Simulation summary

Formula	Space group	System	Theory	Remark	Result
indium orthoarsenate	I41/amd, #141	-	GGA-PBEsol	-	mh* (harmonic average over directions) 2.622 m_e; Hill shear modulus 55.40 GPa; Hill Young's modulus EH 146.9 GPa; c11 212.1 GPa; c12 53.61 GPa
rutile magnesium difluoride(101)	P42/mnm, #136	12.8 Å slab	LDA	-	electron affinity χ 2.72 eV
Al1 In1 Mg1(100)	P4/nmm, #129	9.3 Å slab	r2SCAN+rVV10	-	surface formation energy 0.76 J m-2
Au1 Br6 Cs2 Mn1(100)	I4/mmm, #139	15.4 Å slab	HSE06	-	electron affinity χ 5.47 eV
Rh2 Ru1(11-20)	P-3m1, #164	5.3 Å slab	MS-PBEl	doubtful: it includes the strain energy of another functional's geometry	surface formation energy 2.91 J m-2
Ag2 Se2 Si1 Te2 Zn1	Fmm2, #42	-	PET-OMAD-S (machine-learned potential)	-	Hill shear modulus 15.82 GPa; Hill Young's modulus EH 43.15 GPa; maximum phonon frequency at Γ (simulation cell) 364.8 cm^-1; polycrystalline Poisson's ratio ν (Hill average) 0.364; vL (polycrystal) 3.604 km/s; polycrystalline shear wave velocity 1.666 km/s
Ag2TeSeS	Cm	-	HSE06	-	computed energy gap 0.00 eV
Pb6S5Se	Pmmm	P substituting for S (site 3 of 3), 1 in 10	r²SCAN	-	substitutional energy 2.03 eV
C1 Co1 Cr2	Pnma, #62	-	mBEEF	doubtful: it includes the strain energy of another functional's geometry	formation energy 0.19 eV atom⁻¹
Ir2 La2 Ni1(100)	Immm, #71	8.5 Å slab	GGA-PBEsol	-	WF 2.88 eV
S1 Se1 Zr1	Pmn21, #31	two-dimensional (2D) nanosheet, number of layers: 5	LDA	doubtful	electron affinity χ 5.46 eV
Fe4 Ni7 Pd1	Cmmm, #65	-	PET-OMat-S (machine-learned potential)	-	polycrystalline shear wave velocity 2.796 km/s; Debye characteristic temperature from elastic data 412.8 K